Calculated properties

Calculations on MoO2Br2 adsorbed on amorphous SiO2 surface bearing 4.1 OH groups per nm² (1.45 nm² cell) with r2SCAN+rVV10 (remark: one patch of a glass that a learned potential made; the slab has a lower form) yield a change in the cell's dipole moment on adsorption (positive if its positive end points outward) of -0.02 e Å, a vibrational zero-point term in the adsorption energy of 0.04 eV and an entropy of adsorption in the harmonic approximation at 250 °C and 1 bar of -190 J/(mol K).